crystal; space group; method; remark; ratio of bulk modulus to shear modulus; longitudinal wave velocity [km/s]; shear wave velocity [km/s]; mean sound velocity v_m [km/s]; characteristic Debye temperature Θ [K]; minimum lattice thermal conductivity κ_min [W/(m K)]
tetragonal ScHf₂AuN; P4/mmm, No. 123; r²SCAN; metallic, and in good metals electrons carry most of the heat; 1.57; 5.08; 2.98; 3.31; 385; 0.94
rhombohedral ordered AgIn₀.₅Ga₀.₅; R3m, No. 160; r²SCAN; metallic, and in good metals electrons carry most of the heat; 8.28; 3.14; 1.01; 1.15; 129; 0.40
trigonal Ba₃HfZr₂O₉; P3̄m1, No. 164; r²SCAN; -; 1.61; 6.65; 3.88; 4.30; 522; 1.3
tetragonal La₆MgSn; P4/mmm, No. 123; r²SCAN; metallic, and in good metals electrons carry most of the heat; 1.90; 3.09; 1.72; 1.91; 178; 0.35
monoclinic CoPdTe₄; C2/m, No. 12; r²SCAN+rVV10; metallic, and in good metals electrons carry most of the heat; 2.04; 3.42; 1.86; 2.08; 216; 0.48
orthorhombic La₂ScNiIr₂Sn₃; Amm2, No. 38; r²SCAN; metallic, and in good metals electrons carry most of the heat; 2.69; 4.02; 2.00; 2.25; 241; 0.58
tetragonal FeZn₄; I4/m, No. 87; r²SCAN; metallic, and in good metals electrons carry most of the heat; 2.96; 4.48; 2.16; 2.43; 305; 0.87
orthorhombic LaMg₁₄Al; Amm2, No. 38; r²SCAN; metallic, and in good metals electrons carry most of the heat; 3.99; 4.83; 2.09; 2.37; 246; 0.61
tetragonal BaPd₈P₄; I4/m, No. 87; r²SCAN; metallic, and in good metals electrons carry most of the heat; 4.08; 4.65; 2.00; 2.26; 260; 0.72
orthorhombic Zr₄RhPd; Cmmm, No. 65; r²SCAN; metallic, and in good metals electrons carry most of the heat; 2.61; 5.03; 2.53; 2.84; 313; 0.77
orthorhombic VB₃; Amm2, No. 38; r²SCAN; metallic, and in good metals electrons carry most of the heat; 1.18; 11.5; 7.23; 7.96; 1212; 3.8
Zr3Pd4Cu2; C2/m; r²SCAN; metallic, and in good metals electrons carry most of the heat; 3.03; 4.89; 2.34; 2.63; 308; 0.82